{"formula": "NiScRhO₅", "sg": "P2₁/c, #14", "xc": "r2SCAN+U", "total magnetic moment per atom [Bohr magnetons per atom]": 0.00}
{"formula": "ordered Zr₀.₅Ti₀.₅CrAs", "sg": "Pmc2₁, #26", "xc": "r2SCAN meta-GGA", "total magnetic moment per atom [Bohr magnetons per atom]": 0.02}
{"formula": "Ge₃MoSe₆", "sg": "P-1, #2", "xc": "r2SCAN+rVV10", "total magnetic moment per atom [Bohr magnetons per atom]": 0.00}
{"formula": "Si2ON2", "sg": "Cmc21", "xc": "r2SCANh", "total magnetic moment per atom [Bohr magnetons per atom]": 0.00}
{"formula": "CoSc₂VN₄", "sg": "P-1, #2", "xc": "r2SCAN meta-GGA", "remark": "the magnetic order is undecided", "total magnetic moment per atom [Bohr magnetons per atom]": 0.14}
{"formula": "AuGaZrO₄", "sg": "C2/c, #15", "xc": "r2SCAN+rVV10", "total magnetic moment per atom [Bohr magnetons per atom]": 0.00}
{"formula": "Y₂GeAs₃", "sg": "P-3m1, #164", "xc": "r2SCAN meta-GGA", "total magnetic moment per atom [Bohr magnetons per atom]": 0.00}
{"formula": "Ag4MnO3S", "sg": "P1", "xc": "r2SCAN+rVV10", "remark": "the magnetic order is undecided", "total magnetic moment per atom [Bohr magnetons per atom]": 0.03}
{"formula": "Cu2RuWO6", "sg": "P2/c", "xc": "r2SCAN meta-GGA", "remark": "the magnetic order is undecided", "total magnetic moment per atom [Bohr magnetons per atom]": 0.20}
{"formula": "Rb2NaCrF6", "sg": "Fm-3m", "xc": "r2SCAN+U", "remark": "the magnetic order is undecided", "total magnetic moment per atom [Bohr magnetons per atom]": 0.30}
{"formula": "FeTiTe", "sg": "F-43m", "xc": "r2SCAN meta-GGA", "total magnetic moment per atom [Bohr magnetons per atom]": 0.00}
{"formula": "NaNbO₃", "sg": "I-42d, #122", "xc": "r2SCAN meta-GGA", "total magnetic moment per atom [Bohr magnetons per atom]": 0.00}
{"formula": "Ru₃Bi₅", "sg": "R-3m, #166", "xc": "r2SCAN+rVV10", "remark": "the magnetic order is undecided", "total magnetic moment per atom [Bohr magnetons per atom]": 0.00}
{"formula": "TcNiSi2", "sg": "P21", "xc": "r2SCAN meta-GGA", "total magnetic moment per atom [Bohr magnetons per atom]": 0.00}
{"formula": "Co₈Ni₃Pt₅", "sg": "P4/mmm, #123", "xc": "r2SCAN meta-GGA", "total magnetic moment per atom [Bohr magnetons per atom]": 1.26}
{"formula": "BaTh₃ON₄", "sg": "R3m, #160", "xc": "r2SCAN meta-GGA", "total magnetic moment per atom [Bohr magnetons per atom]": 0.00}
{"formula": "TiRu2O6", "sg": "I4/mmm", "xc": "r2SCAN meta-GGA", "total magnetic moment per atom [Bohr magnetons per atom]": 0.00}
{"formula": "SrZr₂O₅", "sg": "P2₁/c, #14", "xc": "r2SCAN meta-GGA", "total magnetic moment per atom [Bohr magnetons per atom]": 0.00}
{"formula": "Na₂NiSiO₄", "sg": "P2/m, #10", "xc": "r2SCAN meta-GGA", "total magnetic moment per atom [Bohr magnetons per atom]": 0.00}
{"formula": "ScMn3Si", "sg": "Fm-3m", "xc": "r2SCAN meta-GGA", "total magnetic moment per atom [Bohr magnetons per atom]": 0.01}
{"formula": "SrV₂O₄Se₂", "sg": "P4mm, #99", "xc": "r2SCAN meta-GGA", "total magnetic moment per atom [Bohr magnetons per atom]": 0.00}
{"formula": "Bi₂PdHfO₆", "sg": "Ima2, #46", "xc": "r2SCAN+rVV10", "total magnetic moment per atom [Bohr magnetons per atom]": 0.00}
{"formula": "Ni₂Bi", "sg": "Pnma, #62", "xc": "r2SCAN+rVV10", "total magnetic moment per atom [Bohr magnetons per atom]": 0.00}
{"formula": "LaRhAl4Si2", "sg": "I4mm", "xc": "r2SCAN meta-GGA", "total magnetic moment per atom [Bohr magnetons per atom]": 0.00}